Calculated properties

Ga2B5P6Sb (space group #160), neutral Ga-on-B antisite (site 1 of 5), periodic cell with 42 atoms by PBEsol -> DOS within ~0.4 eV of EF 0.066 states/eV per atom
CrB-type tantalum monoboride, B-site Cl, Cl doping level: 12.5% by PBEsol -> DOS within ~0.4 eV of EF 0.328 states/eV per atom
NbCrS5 (space group #11), two-dimensional (2D) nanosheet, 1-layer by PBEsol+DMFT -> theoretical band gap 0.00 eV
TiNbCSn (space group #187), neutral C monovacancy, periodic cell with 32 atoms by r2SCAN -> DOS within ~0.4 eV of EF 0.565 states/eV per atom
gallium(III) phosphide (space group #166), (0001) face, 12.7 Å thin film by PBEsol+D3 (remark: doubtful: it includes the strain energy of another functional's geometry) -> specific surface energy 1.80 J/m² [expt.: GaP (zinc-blende, F-43m): surface energy 1.9 J/m² ((110) face)]
Sn5S6Se4 (space group #164), neutral S monovacancy (site 1 of 3), 45-atom supercell, referenced to the pure elements by HSE06+D3(BJ) (remark: doubtful: it includes the strain energy of another functional's geometry) -> formation energy 1.85 eV
Na2ThAs2 (space group #164) by PBEsol -> elastic tensor component C33 56.41 GPa, elastic tensor component C44 27.17 GPa, Poisson's ratio νH in the Hill approximation 0.243, polycrystalline longitudinal sound velocity 3.859 km/s, transverse acoustic velocity vT in polycrystalline form 2.248 km/s, θD from the mean sound velocity 251.2 K
GaAl5PAs5 (space group Pmm2), neutral As vacancy (site 3 of 5), 24-atom cell, from the pure elements by LDA (remark: doubtful: it includes the strain energy of another functional's geometry) -> formation energy 3.81 eV